DFT results

When an O atom (neighbours Ga at 1.83 Å (which has 4 O), In at 2.12 Å (4 O), In at 2.13 Å (4 O); 2.69 Å from the defect) at an O vacancy (charge 0; the missing O was bonded to 3 In; nearest metals In at 1.4 Å, In at 2.1 Å, In at 2.2 Å, Ga at 3.1 Å and Zn at 3.3 Å) in In-Ga-Zn oxide (amorphous, 2:3:1 metal atomic ratio) (1 eV smearing, energy calibration from the experimental ZnO peak position) is calculated with r²SCAN with a full core hole (remark: not checked against measurements; a learned potential made the glass), the X-ray absorption cross-section σ at O K-edge peak 1 of 4 is 0.53 Mb, the O K-edge absorption cross section at the 2nd of 4 peaks is 0.88 Mb, the O K-edge XAS peak height (absolute cross section, 3rd of 4 peaks) is 0.87 Mb and the oxygen K-edge X-ray absorption cross section at peak 4 of 4 is 0.36 Mb. When an O atom (neighbours Zn at 1.92 Å (which has 4 O), In at 2.04 Å (5 O), In at 2.07 Å (6 O), Ga at 2.33 Å (5 O)) in In-Ga-Zn oxide (amorphous, 2:1:1 metal atomic ratio) (quenched, defect-free, sample ID 6, 1 eV broadening applied, energy calibrant: measured ZnO peak) is calculated with r²SCAN with a full core hole (remark: not checked against measurements; a learned potential made the glass), the X-ray absorption cross-section σ at O K-edge peak 1 of 4 is 1.00 Mb, the O K-edge absorption cross section at the 2nd of 4 peaks is 0.92 Mb, the O K-edge XAS peak height (absolute cross section, 3rd of 4 peaks) is 0.69 Mb and the oxygen K-edge X-ray absorption cross section at peak 4 of 4 is 0.48 Mb. When an O atom (neighbours In at 2.08 Å (which has 5 O), In at 2.12 Å (5 O), In at 2.15 Å (6 O); 3.88 Å from the defect) at an O vacancy (charge 0; the missing O was bonded to 3 In; nearest metals In at 1.6 Å, In at 1.7 Å, In at 2.0 Å and In at 3.8 Å) in amorphous In-Zn mixed oxide with a molar In-to-Zn ratio of 5:1 (1 eV smearing, energy calibration from the experimental ZnO peak position) is calculated with r²SCAN with half a core hole (remark: not checked against measurements; a learned potential made the glass), the X-ray absorption cross-section σ at O K-edge peak 1 of 4 is 0.87 Mb, the O K-edge absorption cross section at the 2nd of 4 peaks is 0.85 Mb, the O K-edge XAS peak height (absolute cross section, 3rd of 4 peaks) is 0.92 Mb and the oxygen K-edge X-ray absorption cross section at peak 4 of 4 is 0.52 Mb. When an O atom (neighbours Ga at 1.81 Å (which has 4 O), Zn at 2.01 Å (4 O), Zn at 2.06 Å (5 O), In at 2.24 Å (7 O)) in In-Ga-Zn oxide (amorphous, 1:2:1 metal atomic ratio) (quenched, defect-free, sample ID 5, 1 eV broadening applied, energy calibrant: measured ZnO peak) is calculated with r²SCAN with a full core hole (remark: not checked against measurements; a learned potential made the glass), the X-ray absorption cross-section σ at O K-edge peak 1 of 3 is 0.74 Mb, the O K-edge absorption cross section at the 2nd of 3 peaks is 1.04 Mb and the O K-edge XAS peak height (absolute cross section, 3rd of 3 peaks) is 0.87 Mb. We ran r²SCAN with half a core hole on an O atom (neighbours Zn at 1.97 Å (which has 5 O), Zn at 2.01 Å (4 O), Zn at 2.07 Å (4 O), In at 2.17 Å (6 O)) in amorphous In-Zn mixed oxide with a molar In-to-Zn ratio of 1:3 (quenched, defect-free, sample ID 7, 1 eV broadening applied, energy calibrant: measured ZnO peak) (remark: not checked against measurements; a learned potential made the glass) and found that its X-ray absorption cross-section σ at O K-edge peak 1 of 2 is 0.85 Mb and its O K-edge absorption cross section at the 2nd of 2 peaks is 1.05 Mb. When an O atom (neighbours Ga at 1.86 Å (which has 4 O), Ga at 1.87 Å (4 O), Ga at 2.13 Å (5 O)) in amorphous In-Ga oxide (In:Ga = 1:5) (defect-free, quenched sample 3, 1 eV broadening, energy scale calibrated to ZnO's measured peak) is calculated with r²SCAN with half a core hole (remark: not checked against measurements; a learned potential made the glass), the X-ray absorption cross-section σ at O K-edge peak 1 of 4 is 1.05 Mb, the O K-edge absorption cross section at the 2nd of 4 peaks is 0.96 Mb, the O K-edge XAS peak height (absolute cross section, 3rd of 4 peaks) is 0.94 Mb and the oxygen K-edge X-ray absorption cross section at peak 4 of 4 is 0.97 Mb. We ran r²SCAN with half a core hole on an O atom (neighbours Ga at 1.88 Å (which has 4 O), Ga at 1.89 Å (5 O), Ga at 1.93 Å (5 O)) in amorphous InGaZnO4 of low density (5.53 g/cm³) (defect-free, quenched sample 7, 1 eV broadening, energy scale calibrated to ZnO's measured peak) (remark: not checked against measurements; a learned potential made the glass) and found that its X-ray absorption cross-section σ at O K-edge peak 1 of 2 is 1.29 Mb and its O K-edge absorption cross section at the 2nd of 2 peaks is 0.89 Mb. When an O atom (neighbours Ga at 1.87 Å (which has 4 O), Zn at 1.89 Å (3 O), Zn at 1.99 Å (4 O), Zn at 2.37 Å (4 O); 2.66 Å from the defect) at an O vacancy (charge +2; the missing O was bonded to 1 Ga and 2 Zn; nearest metals Zn at 2.2 Å, Zn at 2.3 Å, Ga at 2.7 Å, Ga at 3.1 Å and Zn at 3.3 Å) in amorphous Ga-Zn mixed oxide with a molar Ga-to-Zn ratio of 1:5 (1 eV smearing, energy calibration from the experimental ZnO peak position) is calculated with LAK with a full core hole on r²SCAN geometries (remark: not checked against measurements; a learned potential made the glass; includes a lasting rearrangement of the glass), the X-ray absorption cross-section σ at O K-edge peak 1 of 2 is 1.03 Mb and the O K-edge absorption cross section at the 2nd of 2 peaks is 0.48 Mb.